Crystal & System & Functional & Remark & ¹³⁹La isotropic hyperfine coupling constant [MHz] & b(¹³⁹La) (A∥ = a_iso + 2b) [MHz] \\
\hline
hexagonal lanthana & Co substitutional on La (CoLa), charge -2, spin 1, about C1 symmetry, nucleus: La with 7 O at 2.36 to 2.80 Å, 4.02 Å from the atom with the most spin, mean of 2 alike & HSE06 hybrid DFT & hardly checked against measurements for such a metal; the isotropic part lacks core polarization & 3.39 & 0.42 \\